| crystal | space group | case | functional | result |
|---|---|---|---|---|
| orthorhombic La2Ru | No. 62 | - | r2SCAN meta-GGA | magnetic moment 0.00 Bohr magnetons per atom |
| rhombohedral Ge3As2Te6 (0001) | No. 166 | - | r2SCAN+rVV10 | ionization energy 4.61 eV |
| Pd3Ag4 | Immm | (017) surface | r2SCAN meta-GGA | workfunction 4.73 eV |
| hexagonal LaAu2 | No. 191 | - | r2SCAN meta-GGA | crystallographic density D_x 12.13 g/cm^3; decomposition energy ΔE_d (compound minus competing phases) -49 meV/atom; cohesive energy 4.48 eV/atom; density of states at the Fermi level 0.72 per eV per atom |